{"formula": "ZrCo4Ge2", "sg": "P42/mnm", "xc": "r²SCAN", "elastic constant C11 [GPa]": 216, "elastic constant C12 [GPa]": 181, "elastic constant C13 [GPa]": 122, "elastic constant C33 [GPa]": 266, "elastic constant C44 [GPa]": 91.7, "elastic constant C66 [GPa]": 84.2}
{"formula": "rubidium copper silver arsenide Rb4CuAgAs2", "sg": "C2/m, no. 12", "xc": "r2SCAN+rVV10", "elastic constant C44 [GPa]": 6.6, "elastic constant C55 [GPa]": 20.9, "elastic constant C66 [GPa]": 3.3, "elastic constant C15 [GPa]": 0.5, "elastic constant C25 [GPa]": -0.2, "elastic constant C35 [GPa]": -1.7}
{"formula": "LaMgMnSi2", "sg": "I-4m2", "xc": "r²SCAN", "elastic constant C11 [GPa]": 149, "elastic constant C12 [GPa]": 41.3, "elastic constant C13 [GPa]": 44.3, "elastic constant C33 [GPa]": 148, "elastic constant C44 [GPa]": 71.7, "elastic constant C66 [GPa]": 69.0}
{"formula": "barium erbium chloride Ba2ErCl7", "sg": "P21/c, no. 14", "xc": "r2SCAN+rVV10", "elastic constant C44 [GPa]": 19.8, "elastic constant C55 [GPa]": 17.1, "elastic constant C66 [GPa]": 16.9, "elastic constant C15 [GPa]": -0.2, "elastic constant C25 [GPa]": -0.6, "elastic constant C35 [GPa]": 1.2}
{"formula": "Nd2W2O7(TeO3)2", "sg": "P-1", "xc": "r²SCAN", "elastic constant C44 [GPa]": 45.6, "elastic constant C55 [GPa]": 45.2, "elastic constant C66 [GPa]": 48.9, "elastic constant C14 [GPa]": -10.6, "elastic constant C15 [GPa]": 5.9, "elastic constant C16 [GPa]": -19.8}
{"formula": "strontium gallium carbide SrGaC", "sg": "C2/m, no. 12", "xc": "r²SCAN", "elastic constant C11 [GPa]": 96.1, "elastic constant C12 [GPa]": 29.6, "elastic constant C13 [GPa]": 30.7, "elastic constant C22 [GPa]": 99.1, "elastic constant C23 [GPa]": 19.6, "elastic constant C33 [GPa]": 79.4}
{"formula": "Pt2AuZn8 intermetallic", "sg": "Immm, no. 71", "xc": "r²SCAN", "elastic constant C11 [GPa]": 182, "elastic constant C12 [GPa]": 120, "elastic constant C13 [GPa]": 123, "elastic constant C22 [GPa]": 114, "elastic constant C23 [GPa]": 114, "elastic constant C33 [GPa]": 145}
{"formula": "La6MnGe2S14", "sg": "P3", "xc": "r²SCAN", "elastic constant C15 [GPa]": -1.5}
{"formula": "lanthanum tin germanide LaSnGe", "sg": "Cmcm, no. 63", "xc": "r²SCAN", "elastic constant C11 [GPa]": 118, "elastic constant C12 [GPa]": 49.5, "elastic constant C13 [GPa]": 43.1, "elastic constant C22 [GPa]": 83.1, "elastic constant C23 [GPa]": 38.5, "elastic constant C33 [GPa]": 118}
{"formula": "Ho3Pt4 intermetallic", "sg": "R-3, no. 148", "xc": "r²SCAN", "elastic constant C11 [GPa]": 163, "elastic constant C12 [GPa]": 109, "elastic constant C13 [GPa]": 101, "elastic constant C33 [GPa]": 212, "elastic constant C44 [GPa]": 36.2, "elastic constant C14 [GPa]": 1.8}
{"formula": "S2Se3Sr6Te", "sg": "C2/m, no. 12", "xc": "r2SCAN+rVV10", "elastic constant C11 [GPa]": 104, "elastic constant C12 [GPa]": 16.3, "elastic constant C13 [GPa]": 18.6, "elastic constant C22 [GPa]": 85.2, "elastic constant C23 [GPa]": 38.0, "elastic constant C33 [GPa]": 82.5}
{"formula": "scandium tin fluoride ScSnF5", "sg": "Immm, no. 71", "xc": "r²SCAN", "elastic constant C11 [GPa]": 178, "elastic constant C12 [GPa]": 53.9, "elastic constant C13 [GPa]": 18.7, "elastic constant C22 [GPa]": 88.9, "elastic constant C23 [GPa]": 16.2, "elastic constant C33 [GPa]": 220}
{"formula": "Sc3Zn2Ga intermetallic", "sg": "P-3m1, no. 164", "xc": "r²SCAN", "elastic constant C11 [GPa]": 173, "elastic constant C12 [GPa]": 49.3, "elastic constant C13 [GPa]": 30.6, "elastic constant C33 [GPa]": 186, "elastic constant C44 [GPa]": 42.6, "elastic constant C14 [GPa]": 25.1}
{"formula": "Sc3TiAl8 intermetallic", "sg": "R3m, no. 160", "xc": "r²SCAN", "elastic constant C11 [GPa]": 212, "elastic constant C12 [GPa]": 41.8, "elastic constant C13 [GPa]": 44.9, "elastic constant C33 [GPa]": 204, "elastic constant C44 [GPa]": 88.5, "elastic constant C14 [GPa]": 4.7}
{"formula": "TiNiBi intermetallic", "sg": "Pmma, no. 51", "xc": "r2SCAN+rVV10", "remark": "elastically unstable", "elastic constant C44 [GPa]": -2.9, "elastic constant C55 [GPa]": 22.8, "elastic constant C66 [GPa]": 35.4}
{"formula": "Y3Ru2Ga4 intermetallic", "sg": "C2/m, no. 12", "xc": "r²SCAN", "elastic constant C44 [GPa]": 49.2, "elastic constant C55 [GPa]": 39.4, "elastic constant C66 [GPa]": 57.1, "elastic constant C15 [GPa]": 7.9, "elastic constant C25 [GPa]": -9.4, "elastic constant C35 [GPa]": -16.3}
{"formula": "C8H7KO2S", "sg": "P21/c, no. 14", "xc": "r2SCAN+rVV10", "elastic constant C11 [GPa]": 39.0, "elastic constant C12 [GPa]": 7.8, "elastic constant C13 [GPa]": 7.5, "elastic constant C22 [GPa]": 22.1, "elastic constant C23 [GPa]": 10.6, "elastic constant C33 [GPa]": 24.0}
{"formula": "Au2In3Sn intermetallic", "sg": "R3m, no. 160", "xc": "r²SCAN", "elastic constant C11 [GPa]": 96.6, "elastic constant C12 [GPa]": 57.7, "elastic constant C13 [GPa]": 54.7, "elastic constant C33 [GPa]": 97.4, "elastic constant C44 [GPa]": 19.0, "elastic constant C14 [GPa]": -2.2}
{"formula": "Ru2PdAl3 intermetallic", "sg": "Cmmm, no. 65", "xc": "r²SCAN", "elastic constant C11 [GPa]": 367, "elastic constant C12 [GPa]": 132, "elastic constant C13 [GPa]": 130, "elastic constant C22 [GPa]": 355, "elastic constant C23 [GPa]": 127, "elastic constant C33 [GPa]": 359}
{"formula": "hafnium titanium nickel arsenide HfTi2Ni4As4", "sg": "Pm, no. 6", "xc": "r²SCAN", "elastic constant C44 [GPa]": 75.0, "elastic constant C55 [GPa]": 64.4, "elastic constant C66 [GPa]": 82.5, "elastic constant C15 [GPa]": 1.7, "elastic constant C25 [GPa]": 4.8, "elastic constant C35 [GPa]": 10.2}
{"formula": "PSe4Y5", "sg": "I4/mmm, no. 139", "xc": "r²SCAN", "elastic constant C11 [GPa]": 145, "elastic constant C12 [GPa]": 79.0, "elastic constant C13 [GPa]": 41.6, "elastic constant C33 [GPa]": 142, "elastic constant C44 [GPa]": 30.0, "elastic constant C66 [GPa]": 93.6}
{"formula": "Sr3PtIn intermetallic", "sg": "C2/m, no. 12", "xc": "r²SCAN", "elastic constant C11 [GPa]": 47.2, "elastic constant C12 [GPa]": 21.2, "elastic constant C13 [GPa]": 15.7, "elastic constant C22 [GPa]": 36.9, "elastic constant C23 [GPa]": 26.1, "elastic constant C33 [GPa]": 46.3}
{"formula": "calcium bismuth iron oxide CaBiFeO5", "sg": "P21/c, no. 14", "xc": "r2SCAN+U", "elastic constant C44 [GPa]": 41.0, "elastic constant C55 [GPa]": 35.0, "elastic constant C66 [GPa]": 25.3, "elastic constant C15 [GPa]": 5.2, "elastic constant C25 [GPa]": -9.0, "elastic constant C35 [GPa]": -13.8}
{"formula": "magnesium antimonide Mg15Sb", "sg": "P-6m2, no. 187", "xc": "r²SCAN", "elastic constant C11 [GPa]": 70.4, "elastic constant C12 [GPa]": 31.7, "elastic constant C13 [GPa]": 22.5, "elastic constant C33 [GPa]": 78.8, "elastic constant C44 [GPa]": 17.0}